Simulation summary

- C at the Σ3 CSL twist boundary on the (110) plane of bcc Mo, interstitial solute, N/A = 1.19 nm⁻²: PBEsol + Landauer transport (remark: the same calculation in r2SCAN missed its lab check on pure metals' clean boundaries; may not be converged) specific resistance added to the clean boundary's 0.028 fΩ m², specific resistance 0.769 fΩ m², mean electron reflection probability 47.9 %, Landauer conductance per area 0.6233 ×10¹⁵ S/m²
- a-InGaZnO4 (low density, 5.53 g/cc), Zn atom (neighbours O at 1.94, 1.99, 2.01 and 2.02 Å; nearest metal Zn at 2.92 Å; 2.48 Å from the defect) at interstitial H (charge 0; as H on metal; nearest metals Zn at 1.8 Å, Zn at 1.8 Å, Zn at 2.5 Å, Zn at 2.6 Å and Ga at 2.8 Å): LAK on r2SCAN geometries (remark: a learned potential made the glass; the structure isn't a minimum in HSE06; the isotropic part lacks core polarization; this form is never the stable one in HSE06) isotropic ⁶⁷Zn hyperfine coupling -6.1 MHz, principal ⁶⁷Zn hyperfine value (smallest in size) -5.2 MHz, principal ⁶⁷Zn hyperfine value (middle in size) -6.1 MHz, principal ⁶⁷Zn hyperfine value (largest in size) -6.8 MHz
- polar o-HfO2 with 3.12% of the cations replaced by Ba and 1.56% of the O sites left vacant as compensation, (111) layer, -1% biaxial strain, one quasi-random Hf31BaO63 structure, lowest polarization-inversion path found with no constraint on the path, 32 formula units: r2SCAN+rVV10 volume per cation site (at the transition state) 33.36 Å³, calculated band gap (at the transition state) 4.55 eV
- gas-phase oxidative-addition pathway from Rh(CH2CHCH2)(CO)2 + NH3 to RhH(CH2CHCH2)(NH2)(CO)2: transition-state theory with Eckart tunneling on ωB97M-V//ωB97X-D3(BJ) (remark: this method missed its lab check on rates; may be far slower at low pressure) log10 of the rate constant in cm³ molecule⁻¹ s⁻¹ (100 °C, high-pressure limit) -37.8, log10 of the rate constant in cm³ molecule⁻¹ s⁻¹ (200 °C, high-pressure limit) -32.7, log10 of the rate constant in cm³ molecule⁻¹ s⁻¹ (300 °C, high-pressure limit) -29.3, log10 of the rate constant in cm³ molecule⁻¹ s⁻¹ (400 °C, high-pressure limit) -26.8
- amorphous In-Ga oxide (In:Ga = 3:1), Ga atom (bonded to 5 O; 2.66 Å from the defect) at an O vacancy holding two H (charge +2; as one H on metal and a hydroxyl; the missing O was bonded to 1 In and 2 Ga; nearest metals In at 1.8 Å, Ga at 1.8 Å, Ga at 2.7 Å, Ga at 2.9 Å and Ga at 3.5 Å): HSE06 on r2SCAN geometries (remark: such values missed their lab check; a learned potential made the glass) quadrupole coupling C_Q of ⁷¹Ga 14.5 MHz
- Hf(NEt2)4 adsorbed on amorphous SiO2 with 4.1 Si-CH3 per nm², coverage 0.34 per nm², intact: HSE06-D3//r2SCAN+rVV10 (remark: not checked against measurements; one small patch, and a learned potential made the glass) adsorption energy (negative if bound) -0.95 eV
- aluminum nitride, (C_{N}–V_{N}) defect complex, charge -1, spin 1/2, about Cs symmetry, nucleus: Al with 3 N at 1.89 to 1.91 Å, 3.07 Å from the atom with the most spin: PBEsol on HSE06 geometries (remark: the isotropic part lacks core polarization) isotropic ²⁷Al hyperfine coupling a 185 MHz, axial ²⁷Al hyperfine coupling b (A∥ = a + 2b) 12.9 MHz
- dissociation step *RuO(CH2CHCHCH2) → *RuO + *CH2CHCHCH2 on the (10-15) facet of Ru: harmonic transition-state theory on optB88-vdW//rev-vdW-DF2 (remark: the same calculation in rev-vdW-DF2 missed its lab check on barriers; the path may not begin at the reactant's pose; no saddle, as the path falls straight to the products) log10 of the backward rate constant in s⁻¹ (300 °C, per site at unit coverages) 5.5
- gas-phase dissociation Al(vinyl)Cl → AlCl + C2H3: CCSD(T)//ωB97X-D3(BJ) (remark: not checked against measurements) bond dissociation energy at 0 K 1.77 eV
- gas-phase dissociative electron attachment e⁻ + SeH(NEtMe) → SeH + NEtMe⁻: r2SCAN-D4//ωB97X-D3(BJ) (remark: not checked against measurements) thermochemical threshold energy at 0 K 1.30 eV
- reaction TaCp(CO)4(g) + 2 SiH3CH3(g) → TaSi2(s) + 7/3 CH3CCH(g) + 4 CO(g) + 23/6 H2(g): CCSD(T) with measured sublimation enthalpies and rev-vdW-DF2's formation energy of the solid reaction enthalpy at 298 K 4.72 eV
- OH⁻ + HfF(OH)2 fragmentation channel in DEA to gaseous HfF(OH)3: PBE0-D3(BJ)//ωB97X-D3(BJ) (remark: not checked against measurements) thermochemical threshold energy at 0 K 3.94 eV
- aqueous cleavage of the Si-Si bond of SiH(NH2)2-SiH3 (a cluster model of silicon-rich nitride) by OH⁻, 3 added explicit waters, c(etchant) = 1 mol/L, along the associative path: ωB97M-V/C-PCM//B3LYP-D4 (remark: this method missed its lab check; the change with temperature is unreliable) log10 of the Eyring rate per bond in s⁻¹ (80 °C, 1 mol/L of etchant) 4.8
- amorphous oxide with a metal composition of In:Ga:Zn = 2:1:3, Zn atom (neighbours O at 1.90, 1.98 and 2.15 Å; H at 1.62 Å; nearest metal Ga at 2.63 Å; 1.62 Å from the defect) at an O vacancy holding one H (charge -1; as H on metal; the missing O was bonded to 2 In, 1 Ga and 1 Zn; nearest metals In at 2.1 Å, Zn at 2.1 Å, Ga at 2.1 Å, In at 2.2 Å and Zn at 3.3 Å): r2SCAN (remark: not checked against measurements; a learned potential made the glass; metals trap two of the electrons, and in HSE06 such forms are almost never as stable as charge +1; includes a lasting rearrangement of the glass; without the cell's charged background, about 0.2 eV higher per unit of positive charge; with the core hole its sign may differ) initial-state Zn 1s binding-energy shift (relative to its element's mean in the defect-free film) 0.95 eV, initial-state Zn 1s binding-energy shift (relative to the same atom without the defect) 0.01 eV
- amorphous oxide with a metal composition of In:Ga:Zn = 2:1:1, O atom (bonded to 1 In, 1 Ga and 2 Zn; 2.82 Å from the defect) at interstitial H (charge -1; as a hydroxyl; nearest metals Zn at 2.5 Å, Zn at 2.6 Å, Ga at 2.7 Å, In at 2.8 Å and Ga at 3.0 Å): r2SCAN (remark: not checked against measurements; a learned potential made the glass; the structure isn't a minimum in HSE06; metals trap two of the electrons, and in HSE06 such forms are almost never as stable as charge +1; includes a lasting rearrangement of the glass; without the cell's charged background, about 0.2 eV higher per unit of positive charge; with the core hole its sign may differ) initial-state O 1s binding-energy shift (relative to its element's mean in the defect-free film) 0.23 eV, initial-state O 1s binding-energy shift (relative to the same atom without the defect) -0.01 eV
- Cl-atom loss on electron ionization of gaseous CuClBr (products: CuBr⁺ + Cl + 2 e⁻): ωB97M-V//ωB97X-D3(BJ) (remark: not checked against measurements; the double hybrid and the other functionals disagree) thermochemical threshold energy at 0 K 12.00 eV